formula  symmetry  method  DOS(EF) [per eV per atom]
orthorhombic Au9Pt4Sc11  Cmmm  DFT-r2SCAN  0.62